[r²SCAN ΔSCF on r²SCAN+rVV10 geometries] OH-terminated α-cristobalite SiO2(101) bearing 4.9 single Si–OH groups per square nanometer, surface O atom (bonded to H and Si, and to Hf of the adsorbate; level with the adsorbate-free surface's top heavy atom) beside the adsorbed product of the step O-Hf(OMe)3* → O-HfH(OMe)2* + H2C=O (earlier: Hf(OMe)4 monomer binds at O-H and loses OMe as MeOH), coverage 0.61 per nm² (remark: its lab check passed, but had no case like this; the product may have lower forms): core-level O 1s binding energy (from the vacuum level of the adsorbate-free surface, calibrated to one measured line) = 539.66 eV, core-level O 1s binding-energy shift (relative to the substrate's own line) = 1.69 eV, initial-state part of the O 1s shift (relative to the substrate's own line) = 1.47 eV, final-state (screening) part of the O 1s shift (relative to the substrate's own line) = 0.22 eV
[HSE06 ΔSCF on r²SCAN+rVV10 geometries] hydroxylated m-HfO2(-111) with terminal and bridging OH coverages of 2.3 and 2.3 nm⁻², surface O atom (bonded to 3 Hf, and to Hf of the adsorbate; 1.5 Å below the adsorbate-free surface's top heavy atom) beside the adsorbed product of the step O-HfCl3* + H2O → O-HfCl2(OH)* + HCl (earlier: HfCl4 binds at O-H and loses Cl as HCl), coverage 0.76 per nm² (remark: its lab check passed, but had no case like this; the product may have lower forms): core-level O 1s binding energy (from the vacuum level of the adsorbate-free surface, calibrated to one measured line) = 535.14 eV, core-level O 1s binding-energy shift (relative to the substrate's own line) = -0.05 eV